First-principles data

We ran RPBE on B in an interstitial site of the Σ3 (112)[1-10] symmetrical tilt boundary in CsCl-structured RuAl (0.87 nm² per solute atom) (remark: not checked against measurements) and found that its segregation energy from an interstitial site in bulk RuAl (negative if bound) (most stable site) is -1.28 eV.